Simulation summary

[PBEsol] YNi4Si (space group Cmmm), with the a axis shorter than b (remark: not checked against measurements): ħ²ω_p² (Drude, E ∥ a) = 15.1 eV², squared Drude plasma frequency (ħω_p)² along b = 25.2 eV², square of the intraband plasma energy along the c axis = 18.9 eV²
[r2SCAN+rVV10] bare W(110), (1-ethyl-1,4-cyclohexadiene)(ethylbenzene)ruthenium adsorbed, 1.13 nm² cell (remark: crowded by its periodic images; the adsorbed molecule has a nearly broken bond): dipole moment change per cell upon adsorption (positive end outward = positive) = 1.02 e Å, work function change ΔΦ on adsorption = -1.64 eV, zero-point vibrational energy correction to E_ads = -0.24 eV, harmonic-limit adsorption entropy at 250 °C, 1 bar = -251 J/(mol K)
[HSE06+D3(BJ)//r2SCAN+rVV10] Au_4 cluster on α-Al2O3(0001) hydroxylated with 15.3 bridging OH per nm², adsorbed without reacting with the surface (remark: the same calculation in r2SCAN+rVV10 missed its lab check; the flat form may be barely stable, or a saddle; the flat form isn't level): energy of the heaped or upright form less the flat-lying form = -0.90 eV
[a collision-limit estimate on ωB97M-V//PBE0-D3(BJ)] gas-phase reaction AlH2(SH) → AlH2 + SH (remark: not checked against measurements): log10 of an upper bound on the high-pressure rate constant in s⁻¹ at 200 °C = -28.1, log10 of an upper bound on the high-pressure rate constant in s⁻¹ at 300 °C = -20.2, log10 of an upper bound on the high-pressure rate constant in s⁻¹ at 400 °C = -14.7
[HSE06 on r2SCAN geometries] amorphous phase of InGaZnO4 (270 K/ps quench), O atom (bonded to 1 In, 1 Ga and 2 Zn at 1.84 to 2.16 Å), undefected host, quenched structure no. 5 (remark: such values missed their lab check; a learned potential made the glass): NQCC C_Q for ¹⁷O = -2.79 MHz
[transition-state theory on ωB97M-V//r2SCAN+rVV10 with a CCSD(T) cluster correction] Si(111), with one H on each top Si atom, etch step (*Si)SiH3 + H2O(g) → *SiH + SiH3(OH)(g) (H2O breaking the last Si-Si back bond), 1.15 nm² cell (remark: r2SCAN+rVV10 missed its lab check on barriers): common logarithm of the reaction frequency per free site in s⁻¹ at 25 °C, gas supplied at 1 Torr = -23.2, common logarithm of the reaction frequency per free site in s⁻¹ at 250 °C, gas supplied at 1 Torr = -12.3, common logarithm of the reaction frequency per free site in s⁻¹ at 600 °C, gas supplied at 1 Torr = -6.3, base-10 logarithm of the forward rate constant in s⁻¹ at 25 °C, with the adsorbed state as the initial state = -16.5
[r2SCAN on r2SCAN+rVV10 geometries] amorphous Si3N4, one N2 molecule, at one cell's lowest site, centred 2.61 Å from the nearest atom of the undisturbed glass, closest contact N to Si 2.21 Å (remark: not checked against measurements; a learned potential made the glass; for the intact gas, which may also react with the glass): solution energy E_sol (gas-phase reference, negative = bound) = 0.94 eV
[r2SCAN+rVV10//rev-vdW-DF2] scission of surface-bound CH3N(CH)CH into surface-bound CH3NCH and CH on Ir(111) (remark: not checked against measurements): surface reaction energy ΔE, each adsorbate in its own cell = -0.69 eV
[binary-encounter-Bethe (BEB) theory on Hartree-Fock orbitals with an ωB97M-V threshold] gaseous Te(iPr), name: isopropyltellurium (remark: not checked against measurements; a structure keeps a stray imaginary mode): maximum total electron-impact ionization cross section = 13.4 Å², electron kinetic energy at the ionisation cross-section peak (E_peak) = 64 eV
[r2SCAN on r2SCAN+rVV10 geometries] freestanding (001)-oriented Hf0.5Zr0.5O2 thin film 8 cation layers thick, cut from the ferroelectric orthorhombic Pca2_1 phase, polar axis: c, ordering: alternate Hf/Zr planes, positive face: F⁻ added, negative face: O → F, count on each face: 1 per 26 Å² cell (remark: not checked against measurements): E_surf (mean of both faces, relative to the crystal and free HF and H2O at 0 K) = 1.1 J m-2, energy with respect to the bulk monoclinic (P21/c) phase and isolated HF and H2O molecules at 0 K = 274.2 meV per cation, E(parent bulk) − E(monoclinic P21/c bulk) = 55.3 meV per cation, vacuum level of the positively polarized surface relative to the negatively polarized surface = -0.78 eV
[scalar-relativistic PBE0] isolated neutral Ca–Sn atom pair, lowest electronic state found, relative to the separated-atom limit (remark: not checked against measurements): pair interaction energy at an interatomic distance of 0.25 Å = 10314.3 eV, pair interaction energy at an interatomic distance of 0.3 Å = 6788.1 eV, pair interaction energy at an interatomic distance of 0.35 Å = 4576.5 eV, pair interaction energy at an interatomic distance of 0.4 Å = 3213.5 eV, pair interaction energy at an interatomic distance of 0.45 Å = 2332.2 eV, pair interaction energy at an interatomic distance of 0.5 Å = 1743.2 eV
[ωB97M-V/SMD//B3LYP-D4 with no outer waters] aqueous conversion of [TaO(OH)4(H2O)]⁻ (distorted octahedral, singlet) to [Ta(OH)6]⁻ (octahedral, singlet), liquid water as the balancing species (remark: not checked against measurements): ΔG⦵ at 25 °C = -2.2 kJ mol⁻¹
[ωB97M-V//ωB97X-D3(BJ)] the gas-phase dissociative electron attachment e⁻ + MoCpH(CO)3 → MoH(CO)3 + Cp⁻ (remark: not checked against measurements): reaction threshold energy from thermochemistry at 0 K = 3.25 eV
[transition-state theory on rev-vdW-DF2//r2SCAN+rVV10] amorphous MoO3 with 4.1 OH per nm² (a model of molybdenum's native oxide), reaction C6H11O* + H* → C6H12O at a full inhibitor layer of 3-hexyne (bound by hexyne + H* → C6H11*; 2.7 per nm²), 1.46 nm² cell (remark: r2SCAN+rVV10 missed its lab check on layers' densities and losses; one patch of a glass that a learned potential made; the reference surface relaxed to a lower form): activation energy of the forward reaction from the local Arrhenius slope at 250 °C = 1.10 eV, log10 of the forward rate coefficient in s⁻¹ at 250 °C = 2.3, log10 kr (reverse reaction, kr in s⁻¹) at 250 °C = 10.0, Ea for desorption of the gaseous product (Arrhenius, 250 °C) = 1.56 eV, log10 k in s⁻¹ for the product desorption step at 250 °C = 3.8
[optB88-vdW//rev-vdW-DF2] the reaction CH2C(C)CH* → CH2CCH* + C* on Ru(10-11) (remark: the same calculation in rev-vdW-DF2 missed its lab check): forward activation barrier from the adsorbed reactant = 1.20 eV
[a mean-field microkinetic model on r2SCAN+rVV10//rev-vdW-DF2 (worse than guessing on published processes)] thermal atomic layer deposition of molybdenum on Mo(321) from bis(cyclopentadienyl)molybdenum dihydride with O3 as the co-reactant, doses: 10 Pa for 2 s then 100 Pa for 10 s, with 5 s purges (remark: this model missed its lab check; every site acts as a step edge in the model; the precursor already loosens a ligand as it lands; the model has no sink for the precursor's carbon, so any that stays limits growth; saturation is unsure, as dense layers rebuild the surface; no growth of Mo, with solid MoO2 favoured; that may be false, as this functional puts deposition too far uphill): net Mo growth per cycle at 100 °C = 0.00 atoms/nm²
[HSE06] monoclinic HfO2 (space group P21/c), interstitial Fe, charge +2, spin 2, about Ci symmetry, nucleus: Hf with 7 O at 2.03 to 2.24 Å, 3.79 Å from the atom with the most spin, mean of 2 alike (remark: hardly checked against measurements for such a metal; the isotropic part lacks core polarization): ¹⁷⁷Hf A-tensor eigenvalue of smallest magnitude = 1.36 MHz, ¹⁷⁷Hf principal hyperfine coupling constant (middle by magnitude) = 1.42 MHz, ¹⁷⁷Hf principal hyperfine coupling constant (largest in magnitude) = 2.01 MHz
[RPBE//rev-vdW-DF2] the reaction Ta(CH3)4Cl* → Ta(CH3)3Cl* + CH3* on Al-terminated Al3Ta(110) (remark: this method puts whole depositions too far uphill): surface reaction energy ΔE, each adsorbate in its own cell = -1.17 eV
[PBE0-D3(BJ)//ωB97X-D3(BJ)] gaseous ZnMe(SiH3), name: methyl(silyl)zinc (remark: not checked against measurements): vertical IP = 8.96 eV, ionization energy (adiabatic) = 8.46 eV
[ωB97M-V//ωB97X-D3(BJ)] gas-phase dissociation SiMeI → SiMe + I (remark: not checked against measurements): bond strength (BDE, 0 K) = 3.07 eV
[RPBE//rev-vdW-DF2] AlF2 adsorbed on the Al/Rh-terminated RhAl(110) surface (remark: the same calculation in rev-vdW-DF2 missed its lab check): ΔEf (vs. Al(s), HF(g), H2(g)) = -3.75 eV
[r2SCAN+rVV10] a shorted capacitor of polar (Pca21) Hf0.5Zr0.5O2 (111) between Ru(0001) electrodes, 6 cation planes thick, ordered alloy, hcp Ru strained to fit the film, abrupt single-domain model, polarization counted from cubic fluorite, with 1/4 O added for each outermost cation at its top interface, polarized toward the top interface, planes counted from the interface that the polarization points away from (remark: not checked against measurements): PDOS of cation plane 1 at the Fermi level = 0.081 per eV per cation, PDOS of cation plane 2 at the Fermi level = 0.0049 per eV per cation, PDOS of cation plane 3 at the Fermi level = 0.00024 per eV per cation, PDOS of cation plane 4 at the Fermi level = 0.00015 per eV per cation, PDOS of cation plane 5 at the Fermi level = 0.0026 per eV per cation, PDOS of cation plane 6 at the Fermi level = 0.067 per eV per cation
[r2SCAN+SOC] orthorhombic ZrNbP (space group Pnma, No. 62), geometry optimized at the r²SCAN level, axis convention b < a < c: ballistic conductance per unit area across the (111) plane = 0.356 ×10¹⁵ S/m²
[r2SCAN+SOC + Boltzmann transport with a constant mean free path] NiAs-type RhBi (space group P63/mmc, No. 194), r2SCAN-optimized geometry (remark: the same calculation in r2SCAN missed its lab check; the lattice has imaginary phonons at 295 K in one or more functionals; the mean Hall coefficient's sign depends on the scattering that is assumed): ordinary RH at 295 K (H ∥ a, low-field limit, negative if electron-like) = 0.104 ×10⁻¹⁰ m³/C, low-field ordinary Hall coeff. (295 K, B ∥ c, n-type negative) = -0.259 ×10⁻¹⁰ m³/C, ordinary ⟨RH⟩ (295 K, B → 0, orientation average) = -0.017 ×10⁻¹⁰ m³/C
[r2SCAN+rVV10 on rescaled PBEsol geometries] NiSi2, close-packed A-step edge (square microfacet) on the (111) face, C1 (fluorite), unreconstructed, vicinal plane: (335), terrace: 12.1 Å wide with a complete Si-Ni-Si top layer, step: one layer high and stoichiometric, edge: most stable in PBEsol at the centre of the chemical potential window, lowest coordination number: 5 (silicon) (remark: such dipoles came out smaller than the few measured ones): electric dipole moment of one repeat length of step (positive for work function change ΔΦ < 0) = -0.331 D
[scalar-relativistic r2SCAN] isolated neutral Kr–Au atom pair, lowest state identified, spin-unrestricted SCF: net unpaired electron count at an internuclear distance of 1.4 Å = 1, net unpaired electron count at an internuclear distance of 1.5 Å = 1, net unpaired electron count at an internuclear distance of 1.6 Å = 1, net unpaired electron count at an internuclear distance of 1.8 Å = 1, net unpaired electron count at an internuclear distance of 2 Å = 1, net unpaired electron count at an internuclear distance of 2.2 Å = 1
[B2GP-PLYP-D3(BJ)//ωB97X-D3(BJ)] dissociative ionization of gaseous SnCl3(NC4H8) into SnCl2(NC4H8) + Cl⁺ + 2 e⁻ by electron impact, ligand: pyrrolidino (remark: not checked against measurements): reaction threshold energy from thermochemistry at 0 K = 16.00 eV
[r²SCAN] Heusler YAu2In (space group Fm-3m, No. 225), r2SCAN-optimized geometry: ⟨vF⟩ = 9.69 ×10⁵ m/s
[RPBE] a regular Si-O bond near the interface of HfO2/SiO2 on Si0.75Ge0.25(001) strained to Si, 0.5 Å into the amorphous SiO2 from interface 1, the upper (001) face of Si0.75Ge0.25 against SiO2, total charge 0, reaction: Si-O + NH3 → Si-NH2 + H-O (remark: one path at one site in one model; not checked against measurements): energy change from the isolated neutral site and gaseous NH3 to the initial state = -1.25 eV, transition-state energy relative to the isolated neutral site and gas-phase NH3 = 2.09 eV
[r2SCAN+rVV10] rock salt AlN with Sc on 20.8% of the cation sites, stress-free, one quasi-random Al38Sc10N48 cell: effective coordination number of aluminum = 5.9, mean bond length around Al = 2.049 Å, effective coordination number of scandium = 5.9, mean bond length around Sc = 2.147 Å, effective coordination number of nitrogen = 5.9, mean bond length around N = 2.066 Å
[harmonic transition-state theory on RPBE//rev-vdW-DF2] reaction NH2* + O* → NH* + OH* on Si-terminated TaSi2(10-12) (remark: the surface itself rearranges; the barrier may be too low, as DFT didn't follow the whole path): 200 °C forward rate constant per site at unit coverages, log10(k/s⁻¹) = 2.7, 300 °C forward rate constant per site at unit coverages, log10(k/s⁻¹) = 4.4, 400 °C forward rate constant per site at unit coverages, log10(k/s⁻¹) = 5.7, log10 of the backward rate constant in site⁻¹ s⁻¹ at 300 °C and unit coverages = 8.3
[HSE06 on r2SCAN geometries] amorphous indium gallium oxide with an atomic In:Ga ratio of 1:2, Ga atom (bonded to 6 O at 1.86 to 2.24 Å), undefected host, quenched structure no. 1 (remark: such values missed their lab check; a learned potential made the glass): quadrupole interaction constant C_Q of the ⁷¹Ga nucleus = -27.6 MHz